Simulation summary

* gaseous ZrH(NHMe)3, name: hydridotris(methylamido)zirconium: ωB97M-V//ωB97X-D3(BJ) cation relaxation energy (E$_{relaxed}$ − E$_{neutral}$ geometry) -0.86 eV
* gaseous Mo(O)Me, name: methyloxomolybdenum: ωB97M-V//ωB97X-D3(BJ) cation relaxation energy (E$_{relaxed}$ − E$_{neutral}$ geometry) -0.19 eV
* gaseous PdMe2, name: dimethylpalladium: ωB97M-V//ωB97X-D3(BJ) cation relaxation energy (E$_{relaxed}$ − E$_{neutral}$ geometry) -0.07 eV
* gaseous C4F10, name: decafluorobutane: ωB97M-V//ωB97X-D3(BJ) cation relaxation energy (E$_{relaxed}$ − E$_{neutral}$ geometry) -0.87 eV
* gaseous MgCl(NMe2), name: chloro(dimethylamido)magnesium: ωB97M-V//ωB97X-D3(BJ) cation relaxation energy (E$_{relaxed}$ − E$_{neutral}$ geometry) -0.23 eV, anion relaxation energy (E$_{relaxed}$ − E$_{neutral}$ geometry) -0.56 eV
* gaseous PF3, name: phosphorus trifluoride: ωB97M-V//ωB97X-D3(BJ) cation relaxation energy (E$_{relaxed}$ − E$_{neutral}$ geometry) -0.81 eV
* gaseous Al(allyl)Me2, name: (allyl)dimethylaluminium: ωB97M-V//ωB97X-D3(BJ) cation relaxation energy (E$_{relaxed}$ − E$_{neutral}$ geometry) -0.81 eV
* gaseous CH2OMe, name: methoxymethyl radical: ωB97M-V//ωB97X-D3(BJ) cation relaxation energy (E$_{relaxed}$ − E$_{neutral}$ geometry) -0.75 eV
* gaseous CoBr3, name: cobalt tribromide: ωB97M-V//ωB97X-D3(BJ) energy of the optimised, rearranged cation relative to the vertically ionised molecule -0.77 eV
* gaseous SiH3(NMe2), name: (dimethylamino)silane: ωB97M-V//ωB97X-D3(BJ) cation relaxation energy (E$_{relaxed}$ − E$_{neutral}$ geometry) -0.44 eV
* gaseous SnMe2Et, name: ethyldimethyltin: ωB97M-V//ωB97X-D3(BJ) cation relaxation energy (E$_{relaxed}$ − E$_{neutral}$ geometry) -0.91 eV, anion relaxation energy (E$_{relaxed}$ − E$_{neutral}$ geometry) -0.58 eV
* gaseous Ga(NMe2)3, name: tris(dimethylamido)gallium: ωB97M-V//ωB97X-D3(BJ) cation relaxation energy (E$_{relaxed}$ − E$_{neutral}$ geometry) -0.38 eV
* gaseous HfF3(NMe2), name: (dimethylamido)trifluorohafnium: ωB97M-V//ωB97X-D3(BJ) (remark: a structure keeps a stray imaginary mode) cation relaxation energy (E$_{relaxed}$ − E$_{neutral}$ geometry) -0.52 eV
* gaseous GaBr3(C2H4), name: tribromo(ethylene)gallium: ωB97M-V//ωB97X-D3(BJ) cation relaxation energy (E$_{relaxed}$ − E$_{neutral}$ geometry) -0.84 eV
* gaseous ClF4, name: chlorine tetrafluoride: ωB97M-V//ωB97X-D3(BJ) cation relaxation energy (E$_{relaxed}$ − E$_{neutral}$ geometry) -1.76 eV, anion relaxation energy (E$_{relaxed}$ − E$_{neutral}$ geometry) -1.40 eV
* gaseous Ga(tBu)3, name: tris(tert-butyl)gallium: ωB97M-V//ωB97X-D3(BJ) cation relaxation energy (E$_{relaxed}$ − E$_{neutral}$ geometry) -0.79 eV
* gaseous BCl2(dmp), name: dichloro(3-dimethylaminopropyl)borane: ωB97M-V//ωB97X-D3(BJ) cation relaxation energy (E$_{relaxed}$ − E$_{neutral}$ geometry) -0.86 eV
* gaseous SiF3(NH2), name: aminotrifluorosilane: ωB97M-V//ωB97X-D3(BJ) cation relaxation energy (E$_{relaxed}$ − E$_{neutral}$ geometry) -0.76 eV
* gaseous CH2ClI, name: chloroiodomethane: ωB97M-V//ωB97X-D3(BJ) cation relaxation energy (E$_{relaxed}$ − E$_{neutral}$ geometry) -0.18 eV
* gaseous NiCp2, name: bis(cyclopentadienyl)nickel: ωB97M-V//ωB97X-D3(BJ) (remark: a structure keeps a stray imaginary mode) cation relaxation energy (E$_{relaxed}$ − E$_{neutral}$ geometry) -0.35 eV
* gaseous Si(vinyl)Cl2, name: dichloro(vinyl)silicon: ωB97M-V//ωB97X-D3(BJ) cation relaxation energy (E$_{relaxed}$ − E$_{neutral}$ geometry) -1.19 eV, anion relaxation energy (E$_{relaxed}$ − E$_{neutral}$ geometry) -0.91 eV
* gaseous PhEt, name: ethylbenzene: ωB97M-V//ωB97X-D3(BJ) cation relaxation energy (E$_{relaxed}$ − E$_{neutral}$ geometry) -0.17 eV
* gaseous Ta(NtBu)(OH)3, name: (tert-butylimido)trihydroxotantalum: ωB97M-V//ωB97X-D3(BJ) cation relaxation energy (E$_{relaxed}$ − E$_{neutral}$ geometry) -0.83 eV
* gaseous WHCl4, name: tetrachlorohydridotungsten: ωB97M-V//ωB97X-D3(BJ) cation relaxation energy (E$_{relaxed}$ − E$_{neutral}$ geometry) -0.25 eV, anion relaxation energy (E$_{relaxed}$ − E$_{neutral}$ geometry) -0.63 eV